First-principles data

Within DFT-r2SCAN, a LiTbSe2(0001) slab in R-3m (remark: may be polar) is found to have a surface energy γ of 1.01 J m⁻². a KLiSi2O5(100) slab in P2_1 was studied in DFT-r2SCAN, where its surface energy γ equals 0.47 J m⁻². Within r2SCAN+rVV10, a Rb2Te3(111) slab in Pnma is found to have a surface energy γ of 0.27 J m⁻². Within DFT-r2SCAN, a Ca2HfO4(101) slab in Pbam is found to have a surface energy γ of 1.25 J m⁻². The (111) surface of SrSn3Se4 in Pm was studied in DFT-r2SCAN, where its surface energy γ equals 0.29 J m⁻². Within DFT-r2SCAN, a DyTaN2(110) slab in Pnma is found to have a surface energy γ of 1.86 J m⁻². Within DFT-r2SCAN, a Ti3VC3N(01-18) slab in R3m is found to have a surface energy γ of 1.58 J m⁻². Within DFT-r2SCAN, an Ag2CdSiTeSe3(101) slab in P1 is found to have a surface energy γ of 0.29 J m⁻². Within DFT-r2SCAN, a Zr8C2N3(101) slab in C2/m is found to have a surface energy γ of 2.10 J m⁻². an YWN2(212) slab in Pnma was studied in r2SCAN+rVV10, where its surface energy γ equals 2.27 J m⁻². The (12-32) surface of Ca3UO6 in R-3 was studied in r2SCAN+rVV10, where its surface energy γ equals 1.29 J m⁻². The (012) surface of BaLaCuTe3 in Pnma was studied in r2SCAN+rVV10 (remark: perhaps lowered by a distortion), where its surface energy γ equals 0.57 J m⁻². a K2N2Cl(10-1) slab in C2/m was studied in r2SCAN+rVV10, where its surface energy γ equals 0.25 J m⁻². The (110) surface of alpha-NiMoO4 in C2/m was studied in r2SCAN+U, where its surface energy γ equals 0.54 J m⁻². a double perovskite Ba2TmNbO6(100) slab was studied in DFT-r2SCAN, where its surface energy γ equals 1.14 J m⁻². a Gd2ReC2(010) slab in Pnma was studied in r2SCAN+rVV10, where its surface energy γ equals 1.58 J m⁻². Within DFT-r2SCAN, the (112) surface of ThAgSn2 in I4/mmm is found to have a surface energy γ of 1.03 J m⁻². Within r2SCAN+rVV10, a C2F6(20-1) slab in C2/m is found to have a surface energy γ of 0.11 J m⁻². an antiperovskite Sc3PbB(210) slab was studied in DFT-r2SCAN, where its surface energy γ equals 1.75 J m⁻². The (110) surface of In3GaTe4 in I-42m was studied in DFT-r2SCAN (remark: may be polar), where its surface energy γ equals 0.33 J m⁻². Within DFT-r2SCAN, a Mg4TeS3(110) slab in Pm-3m is found to have a surface energy γ of 0.34 J m⁻². Within DFT-r2SCAN, a NiTaO4(110) slab in I4_1md is found to have a surface energy γ of 1.10 J m⁻². an Y3CuAl3Si2(11-21) slab in P-62m was studied in DFT-r2SCAN, where its surface energy γ equals 1.29 J m⁻². Within r2SCAN+rVV10, a Sn3GeTe4(21-31) slab in R3m is found to have a surface energy γ of 0.40 J m⁻².